Computed values

| Formula | Symmetry | Functional | Remark | Formation enthalpy [eV atom⁻¹] |
|---|---|---|---|---|
| tetragonal Bi1 F4 K1 | I4₁/amd | r2SCAN | - | -2.76 |
| tetragonal Ca1 Ga1 In5 | P4/mmm | PET-MAD-S 1.6 (machine-learned potential) | - | -0.17 |
| tetragonal Se1 Si1 Y2 | P4/mmm | HSE06 | - | -1.50 |
| orthorhombic Fe2 Mg3 Mn1 Pt6 | Cmmm | BEEF-vdW | not the ground state | -0.54 |
| monoclinic Mo2 S1 Se2 Te5 W2 | Pm | r2SCAN+rVV10 | - | -0.39 |
| Ba2Pb3SnS6 | C2 | LDA | doubtful: it includes the strain energy of another functional's geometry | -1.11 |
| tetragonal Nb1 Ta2 | P4/nmm | PBEsol | - | 0.00 |
| monoclinic Ga1 I4 Na1 Rb2 | P2/m | r2SCAN | - | -1.41 |
| tetragonal Al1 In1 Sc1 Zr1 | I4/mmm | MS-B86bl | - | -0.43 |
| tetragonal C1 Nb1 O1 Zr1 | P4/mmm | WC | - | -1.52 |
| cubic Ag3 Ga1 | Pm3̄m | SCAN | - | 0.03 |
| Ti2WCu | P4/mmm | rMS-RPBEl | - | -0.07 |
| RbLi2Bi | R3m | LDA | doubtful: it includes the strain energy of another functional's geometry | -0.51 |
| orthorhombic Al1 Ga1 N1 P1 | Pmc2₁ | PBEsol | - | -0.61 |
| MgCdZn2O4 | Cmmm | HSE06 | - | -1.64 |
| orthorhombic C1 Rb1 | Immm | MS1 | - | 0.19 |